Calculated properties

At the SevenNet-0 (machine-learned potential) level, V_O⁰ (site 2 of 3) in Pb2TeO5 (space group C2/c, No. 15) (pure-element reservoirs, 32-atom supercell) shows an energy of formation of 1.69 eV.
According to GGA-PBEsol, V_Ge⁰ (site 1 of 2) in Ge2PbC3 (space group P3m1, No. 156) (pure-element reservoirs, 24-atom supercell) has an energy of formation of 0.90 eV.
According to r2SCAN+D3(BJ), V_Mg⁰ in NaMgAs (space group P4/nmm, No. 129) (pure-element reservoirs, 48-atom supercell) (remark: doubtful: it includes the strain energy of another functional's geometry) has an energy of formation of 3.57 eV.
According to LDA, V_O⁰ (6-fold site) in KBa3Ru2O9 (space group P63/mmc, No. 194) (pure-element reservoirs, 30-atom supercell) (remark: doubtful: it includes the strain energy of another functional's geometry) has an energy of formation of 3.29 eV.
At the PET-OMat-S (machine-learned potential) level, V_Ni⁰ in Y2Ru3Ni (space group R-3m, No. 166) (pure-element reservoirs, 24-atom supercell) shows an energy of formation of 1.96 eV.
At the WC level, H_i⁰ in NaHS (space group P21/m, No. 11) (pure-element reservoirs, 36-atom supercell) (remark: doubtful: it includes the strain energy of another functional's geometry) shows an energy of formation of 1.70 eV.
At the LDA level, O_i⁰ in TaMo3S8 (space group Pmm2, No. 25) (pure-element reservoirs, 24-atom supercell) (remark: doubtful: it includes the strain energy of another functional's geometry) shows an energy of formation of -0.54 eV.
According to GGA-PBE, H_i⁰ in orthorhombic LiMgN (pure-element reservoirs, 24-atom supercell) (remark: doubtful: it includes the strain energy of another functional's geometry) has an energy of formation of 1.98 eV.
According to LDA, In_Se⁰ in In4Te2SeS (space group P3m1, No. 156) (pure-element reservoirs, 32-atom supercell) (remark: doubtful: it includes the strain energy of another functional's geometry) has an energy of formation of 2.43 eV.
According to PET-OMAD-S (machine-learned potential), V_Si⁰ (site 3 of 3) in GeSi3C3Sn (space group P3m1, No. 156) (pure-element reservoirs, 32-atom supercell) has an energy of formation of 5.13 eV.
According to PET-OMAD-S (machine-learned potential), Hg_Ti⁰ in A15 Ti3Hg (space group Pm-3n, No. 223) (titanium-rich, 32 atoms/cell) has an energy of formation of 1.59 eV.
According to PET-OMat-S (machine-learned potential), V_Ti⁰ (site 2 of 2) in HfTi2NbN4 (space group Pmm2, No. 25) (pure-element reservoirs, 32-atom supercell) has an energy of formation of 2.51 eV.
At the r²SCAN level, a neutral Li interstitial in MgMnO3 (space group R-3) (40-atom cell, from the pure elements) (remark: doubtful: it includes the strain energy of another functional's geometry) shows an energy of formation of -1.23 eV.
At the r2SCAN+D3(BJ)-ATM level, a neutral Te-on-Sb antisite (site 1 of 3) in BiSb3Te6 (space group P1) (30-atom cell, from the pure elements) (remark: doubtful: it includes the strain energy of another functional's geometry) shows an energy of formation of 0.98 eV.
According to LDA, V_As⁰ (site 2 of 3) in Al6PAs3Sb2 (space group Pmm2, No. 25) (pure-element reservoirs, 24-atom supercell) has an energy of formation of 3.40 eV.
At the MACE-MPA-0 (machine-learned potential) level, V_Se⁰ in NbWSe2Te2 (space group P-6m2, No. 187) (pure-element reservoirs, 24-atom supercell) (remark: doubtful: it includes the strain energy of another functional's geometry) shows an energy of formation of 3.00 eV.
According to AM05, Al_Cu⁰ in NiCuAl (space group Imm2, No. 44) (pure-element reservoirs, 27-atom supercell) (remark: doubtful: it includes the strain energy of another functional's geometry) has an energy of formation of -0.56 eV.
At the MACE-MPA-0 (machine-learned potential) level, V_O⁰ (next to 2 Ge and 1 Si) in SnGe2SiO8 (space group Cmm2, No. 35) (pure-element reservoirs, 24-atom supercell) shows an energy of formation of 4.29 eV.
At the r²SCAN level, V_N⁰ in a sheet of AlN (aluminum-rich, 32 atoms/cell) (remark: doubtful: it includes the strain energy of another functional's geometry) shows an energy of formation of 3.35 eV.
At the GGA-PBE level, H_i⁰ in InGaZnO4 (space group R3m, No. 160) (pure-element reservoirs, 28-atom supercell) (remark: doubtful: it includes the strain energy of another functional's geometry) shows an energy of formation of 1.30 eV.
According to GGA-PBE, V_Ti⁰ in KLaTi2O6 (space group P4/mmm, No. 123) (pure-element reservoirs, 40-atom supercell) has an energy of formation of 14.41 eV.
According to PET-OMat-S (machine-learned potential), V_Ga⁰ (next to 4 P) in In2Ga2P3As (space group R3m, No. 160) (pure-element reservoirs, 32-atom supercell) has an energy of formation of 3.69 eV.
At the LDA level, V_O⁰ (next to 1 Sc, 1 Ta and 1 Y) in YScTa2O8 (space group P2, No. 3) (pure-element reservoirs, 24-atom supercell) (remark: doubtful: it includes the strain energy of another functional's geometry) shows an energy of formation of 7.44 eV.
At the GGA-PBE level, V_Sr⁰ in Sr2LaRuO6 (space group R-3, No. 148) (pure-element reservoirs, 30-atom supercell) (remark: not the ground state; doubtful: it includes the strain energy of another functional's geometry) shows an energy of formation of 6.64 eV.